Calculated properties

At the r²SCAN level, Cs$_8$Ga$_{11}$Cl (space group R$\bar{3}$c) shows an electrons per atom (filled shells, Cs 5p) of 5.9, a band centre from the valence band top (filled shells, Cs 5p) of -9.86 eV, an electrons per atom (filled shells, Ga 4s) of 1.3, a band centre from the valence band top (filled shells, Ga 4s) of -4.69 eV, an electrons per atom (filled shells, Ga 4p) of 2.2 and an electrons per atom (filled shells, Cl 3p) of 5.8.